## HfTi2NbSi8 (space group Amm2), +3% biaxial strain in the (001) plane
DFT-PBEsol results
longest Hf–X distance (X = first-shell neighbor): 2.876 angstrom
strain perpendicular to the (001) plane: -2.289 %

## MoSeTe, sheet, +3% biaxial strain in its plane
WC results
remark: doubtful
density of states within about 0.2 eV of the Fermi energy: 0.246 states/eV per atom